DFT results

We ran DFT (PBEsol) on Cu2CoSnSe4 [No. 121] (+2.4% (110) biaxial strain) and found that its magnetic moment is 0.31 μB per atom.
When a 2D sheet of Cr3CoS4Br4 (ε = +2.4% along the shortest lattice translation, zero transverse strain) is calculated with DFT (PBEsol), the magnetic moment is 0.75 μB per atom.
We ran DFT-LDA on α-MnTe [No. 194] ((0001) in-plane biaxial strain of -3%, no out-of-plane cell relaxation) and found that its magnetic moment is 0.00 μB per atom.
When KTiOSe [No. 25] (+0.75% (100) biaxial strain) is calculated with DFT (PBE), the magnetic moment is 0.25 μB per atom.
We ran DFT (PBE) on FeCo2CSn [P4/mmm] (+0.75% biaxial strain in the (001) plane) (remark: doubtful) and found that its magnetic moment is 0.52 μB per atom.
We ran vdW-DF2 on BaSrTiRuO6 [No. 99] (-1.5% (110) biaxial strain) (remark: doubtful) and found that its magnetic moment is 0.04 μB per atom.
We ran DFT (r2SCAN) on Mn2FeCo [No. 47] and found that its magnetic moment is 1.71 μB per atom.
We ran DFT-LDA on VFeP2S6 [C2] (+2% biaxial strain in the (001) plane) and found that its magnetic moment is 0.10 μB per atom.